Computed values

According to DFT-r2SCAN, Cr3SrSi in Pmmn (remark: the magnetic order is undecided) has a maximum atomic magnetic moment μ_max of 2.91 Bohr magnetons, a J_s of 0.07 T and a magnitude of the spin polarization at the Fermi level of 6 %.
At the r2SCAN+U level, Rh2Ga2FeCu3O9 in P-6m2 (remark: the magnetic order is undecided) shows a maximum atomic magnetic moment μ_max of 3.59 Bohr magnetons and a J_s of 0.00 T.
According to DFT-r2SCAN, Tl2YOsO7 in Cmmm has a maximum atomic magnetic moment μ_max of 1.05 Bohr magnetons and a J_s of 0.00 T.
According to DFT-HSE06, W2NiO6 in P21/c has a maximum atomic magnetic moment μ_max of 1.70 Bohr magnetons, a J_s of 0.00 T and an energy gain of the FM state over the most stable alternative spin configuration of -9 meV per magnetic atom.
According to r2SCAN+U, Ti3Al2O5 in P-1 has a maximum atomic magnetic moment μ_max of 1.16 Bohr magnetons, a J_s of 0.00 T and a magnitude of the spin polarization at the Fermi level of 0.00 %.
According to r2SCAN+rVV10, AgCu2AsO4 in P-1 (remark: the magnetic order is undecided) has a maximum atomic magnetic moment μ_max of 0.63 Bohr magnetons, a J_s of 0.00 T, a magnitude of the spin polarization at the Fermi level of 0.00 % and an energy gain of the FM state over the most stable alternative spin configuration of -2 meV per magnetic atom.
According to DFT-r2SCAN, Tb4Fe2Ni2C4H in P42/mmc (remark: 4f moments left out) has a maximum atomic magnetic moment μ_max of 1.79 Bohr magnetons, a J_s of 0.07 T, a magnitude of the spin polarization at the Fermi level of 11 % and an energy gain of the FM state over the most stable alternative spin configuration of -14 meV per magnetic atom.
According to r2SCAN+rVV10, TiAu2CuSe4 in R-3m (remark: the magnetic order is undecided) has a maximum atomic magnetic moment μ_max of 0.33 Bohr magnetons, a J_s of 0.02 T, a magnitude of the spin polarization at the Fermi level of 24 % and an energy gain of the FM state over the most stable alternative spin configuration of 0.0 meV per magnetic atom.
According to r2SCAN+U, Fe2NiSiO6 in C2/m has a maximum atomic magnetic moment μ_max of 4.03 Bohr magnetons, a J_s of 0.12 T and an energy gain of the FM state over the most stable alternative spin configuration of -112 meV per magnetic atom.
According to DFT-r2SCAN, Fe3H in I4/mmm has a maximum atomic magnetic moment μ_max of 2.59 Bohr magnetons, a J_s of 2.42 T, a magnitude of the spin polarization at the Fermi level of 34 % and an energy gain of the FM state over the most stable alternative spin configuration of 332 meV per magnetic atom.
At the r2SCAN+U level, OsFe2Mn2F15 in C2/c shows a maximum atomic magnetic moment μ_max of 4.06 Bohr magnetons and a J_s of 0.00 T.
According to DFT-HSE06, Ti12Cs23O35 in P1 (remark: the magnetic order is undecided) has a maximum atomic magnetic moment μ_max of 0.33 Bohr magnetons and a J_s of 0.01 T.
At the r2SCAN+U level, NiAl2O3(O2) in P21/c shows a maximum atomic magnetic moment μ_max of 1.67 Bohr magnetons, a J_s of 0.00 T and an energy gain of the FM state over the most stable alternative spin configuration of -17 meV per magnetic atom.
At the DFT-r2SCAN level, Sc3Sr3Sb4 in P21/m (remark: the magnetic order is undecided) shows a maximum atomic magnetic moment μ_max of 0.38 Bohr magnetons, a J_s of 0.04 T, a magnitude of the spin polarization at the Fermi level of 77 % and an energy gain of the FM state over the most stable alternative spin configuration of 1 meV per magnetic atom.
According to r2SCAN+U, TcMoNa2O6 in Fm-3m has a maximum atomic magnetic moment μ_max of 1.11 Bohr magnetons, a J_s of 0.00 T, a magnitude of the spin polarization at the Fermi level of 0.00 % and an energy gain of the FM state over the most stable alternative spin configuration of -189 meV per magnetic atom.
According to DFT-r2SCAN, Mo3KSi2O9 in Ama2 (remark: the magnetic order is undecided) has a maximum atomic magnetic moment μ_max of 1.01 Bohr magnetons, a J_s of 0.00 T and an energy gain of the FM state over the most stable alternative spin configuration of -364 meV per magnetic atom.